At the CCSD(T)//ωB97X-D3(BJ) level, dissociative electron capture by gaseous SnClI3 to give SnI3 + Cl⁻ (remark: not checked against measurements) shows an E_th (thermochemical, 0 K) of -0.12 eV.
According to B2GP-PLYP-D3(BJ)//ωB97X-D3(BJ), the gas-phase dissociative electron attachment e⁻ + SnCl3(NMe2) → SnCl2(NMe2) + Cl⁻ (remark: not checked against measurements) has an E_th (thermochemical, 0 K) of -0.29 eV.
At the ωB97M-V//ωB97X-D3(BJ) level, the appearance of F⁺ from gaseous TiHF3 under electron impact (co-products: TiHF2 + 2 e⁻) (remark: not checked against measurements) shows an E_th (thermochemical, 0 K) of 23.24 eV.
According to B2GP-PLYP-D3(BJ)//ωB97X-D3(BJ), the process e⁻ + RuH2(CO)3 → RuH2(CO)2⁻ + CO (DEA, gas phase) (remark: not checked against measurements) has an E_th (thermochemical, 0 K) of 0.14 eV.
At the B2GP-PLYP-D3(BJ)//ωB97X-D3(BJ) level, dissociative electron attachment to gas-phase CF3CH=CF2 forming CF2CHCF2⁻ + F (parent molecule: 1,1,3,3,3-pentafluoropropene) (remark: not checked against measurements) shows an E_th (thermochemical, 0 K) of 4.02 eV.
At the r2SCAN-D4//ωB97X-D3(BJ) level, H atom elimination from SiH3F upon gas-phase electron capture to leave the SiH2F⁻ anion (remark: not checked against measurements) shows an E_th (thermochemical, 0 K) of 2.48 eV.
At the r2SCAN-D4//ωB97X-D3(BJ) level, the gas-phase dissociative ionization e⁻ + CH2NHMe → NHMe + CH2⁺ + 2 e⁻ (parent molecule: methylaminomethyl radical) (remark: not checked against measurements) shows an E_th (thermochemical, 0 K) of 14.59 eV.
According to ωB97M-V//ωB97X-D3(BJ), the gas-phase dissociative ionization e⁻ + BCl3(py) → BCl3⁺ + pyridine + 2 e⁻ (py: pyridine) (remark: not checked against measurements) has an E_th (thermochemical, 0 K) of 12.54 eV.
According to ωB97M-V//ωB97X-D3(BJ), the gas-phase dissociative ionization e⁻ + Ni(CO)2(PMe3) → Ni(CO)2 + PMe3⁺ + 2 e⁻ (remark: not checked against measurements) has an E_th (thermochemical, 0 K) of 9.26 eV.
At the r2SCAN-D4//ωB97X-D3(BJ) level, the gas-phase dissociative ionization e⁻ + GaBr3(NHMe2) → GaBr3⁺ + HNMe2 + 2 e⁻ (remark: not checked against measurements) shows an E_th (thermochemical, 0 K) of 11.73 eV.
At the ωB97M-V//ωB97X-D3(BJ) level, OH⁻ formation from gaseous Bi(OH)2 by electron-induced ion-pair dissociation, leaving Bi(OH)⁺ (remark: not checked against measurements) shows an E_th (thermochemical, 0 K) of 8.81 eV.
According to CCSD(T)//ωB97X-D3(BJ), the appearance of H⁺ from gaseous GeH2(AsH3) under electron impact (co-products: GeH(AsH3) + 2 e⁻) (remark: not checked against measurements) has an E_th (thermochemical, 0 K) of 16.56 eV.
According to CCSD(T)//ωB97X-D3(BJ), the gas-phase ion-pair formation e⁻ + IrMe(CO) → Ir(CO)⁺ + CH3⁻ + e⁻ (remark: not checked against measurements; includes a large, rough spin-orbit shift) has an E_th (thermochemical, 0 K) of 11.02 eV.
According to B2GP-PLYP-D3(BJ)//ωB97X-D3(BJ), the gas-phase dissociative ionization e⁻ + VO(OH) → V(OH) + O⁺ + 2 e⁻ (remark: not checked against measurements) has an E_th (thermochemical, 0 K) of 20.30 eV.
According to ωB97M-V//ωB97X-D3(BJ), the gas-phase DEA channel W(CO)2(NO) + e⁻ → W(CO)2 + NO⁻ (remark: not checked against measurements; unsure, as CCSD(T) disagrees) has an E_th (thermochemical, 0 K) of 2.84 eV.
According to r2SCAN-D4//ωB97X-D3(BJ), the gas-phase dissociative electron attachment e⁻ + AlCl3(NCMe) → AlCl2(NCMe)⁻ (as loosely held pieces) + Cl (NCMe: acetonitrile) (remark: not checked against measurements) has an E_th (thermochemical, 0 K) of 3.55 eV.